{"compound": "CaIrO3-type Ga2O3", "method": "SevenNet-0 (machine-learned potential)", "ΔE relative to C2/m [meV atom⁻¹]": 257.1}
{"compound": "C8H8BrNO2", "space_group": "P21, monoclinic", "system": "+6.75% [100]/[010] shear strain", "method": "r2SCAN+D3(BJ)", "strain energy [meV atom⁻¹]": 0.786, "tangential stress [GPa]": 0.378}